Computed values

At the rev-vdW-DF2 level, H* on Ru(0001) with 5.9 pre-adsorbed C2H5* per nm² (surface cell area 1.02 nm²) shows a q_Bader(ads) of -0.26 e, a ΔΦ_ads of -0.04 eV and a highest unscaled harmonic adsorbate frequency ω_max of 1134 cm-1.

According to rev-vdW-DF2, Ir(CH2CHCH2)(CO) adsorbed on the Ir(211) surface has a q_Bader(ads) of -0.04 e, a Δφ on adsorption at 1.09 nm² per adsorbate of -0.44 eV and a highest unscaled harmonic adsorbate frequency ω_max of 3021 cm-1.

According to r²SCAN+rVV10, tricarbonyl(2,3-dimethylbutadiene)ruthenium adsorbed on hydroxylated monoclinic ZrO2(-111), with 4.5 bridging OH per nm² (coverage 0.75 × 10¹⁴ cm⁻², molecular state) has a total Bader charge summed over the adsorbate atoms, net of nuclear charge of 0.00 e and a vacuum level shift ΔE_vac due to adsorption of 0.20 eV.

At the r²SCAN+rVV10 level, CoCp(CO)2 adsorbed on amorphous SiO2 with 4.1 OH per nm² (coverage 0.69 × 10¹⁴ cm⁻², molecular state) (remark: one small patch, and a learned potential made the glass; the surface is metastable, as it has a lower form) shows a total Bader charge summed over the adsorbate atoms, net of nuclear charge of 0.05 e and a vacuum level shift ΔE_vac due to adsorption of 0.14 eV.

According to rev-vdW-DF2, Ti(cyclo[CCHCHCHCH])Cl3 adsorbed on Al-terminated γ-TiAl(110) has a q_Bader(ads) of -2.26 e, a Δφ on adsorption at 1.37 nm² per adsorbate of 0.32 eV and a highest unscaled harmonic adsorbate frequency ω_max of 3127 cm-1.

At the r²SCAN+rVV10 level, GaEt3 adsorbed on bare Mo(110) (coverage 0.89 × 10¹⁴ cm⁻², molecular state) (remark: at best metastable, as a reacted form is lower in r2SCAN+rVV10) shows a total Bader charge summed over the adsorbate atoms, net of nuclear charge of -0.58 e and a change in work function on adsorption (ΔΦ) of -0.86 eV.

At the rev-vdW-DF2 level, the SiI/TiSi2(021) adsorption system (C49 phase, Si outermost layer, axes ordered a < c < b) shows a q_Bader(ads) of -0.28 e, a Δφ on adsorption at 1.36 nm² per adsorbate of 0.01 eV and a highest unscaled harmonic adsorbate frequency ω_max of 370 cm-1.

At the r²SCAN+rVV10 level, SiMe3(OEt) adsorbed on bare θ-TaN(0001), ending in Ta (coverage 1.12 × 10¹⁴ cm⁻², molecular state) (remark: the surface is metastable, as it has a lower form; at best metastable, as a reacted form is lower in r2SCAN+rVV10) shows a total Bader charge summed over the adsorbate atoms, net of nuclear charge of -0.49 e and a change in work function on adsorption (ΔΦ) of -1.58 eV.

According to r²SCAN+rVV10, RuCp2 adsorbed on amorphous Al2O3 with 7.2 F per nm² (coverage 0.90 per nm², intact) (remark: one small patch, and a learned potential made the glass; the surface is metastable, as it has a lower form) has a total Bader charge summed over the adsorbate atoms, net of nuclear charge of 0.06 e and a vacuum level shift ΔE_vac due to adsorption of -1.04 eV.

At the rev-vdW-DF2 level, TiH(NH2)(ads) on TiN(100) with N/Ti termination shows a q_Bader(ads) of -0.08 e, a Δφ on adsorption at 1.07 nm² per adsorbate of -0.04 eV and a highest unscaled harmonic adsorbate frequency ω_max of 3435 cm-1.

At the r²SCAN+rVV10 level, SF4 on unpassivated, bare Rh(111) (coverage 1.01 × 10¹⁴ cm⁻², molecular state) shows a total Bader charge summed over the adsorbate atoms, net of nuclear charge of -0.57 e and a change in work function on adsorption (ΔΦ) of 0.52 eV.

According to rev-vdW-DF2, Mo(NH)Br2 adsorbed on the Mo/N-terminated (001) surface of β-Mo2N (remark: some starts fell apart, so it may be short-lived) has a q_Bader(ads) of -0.86 e, a Δφ on adsorption at 1.08 nm² per adsorbate of 0.02 eV and a highest unscaled harmonic adsorbate frequency ω_max of 3346 cm-1.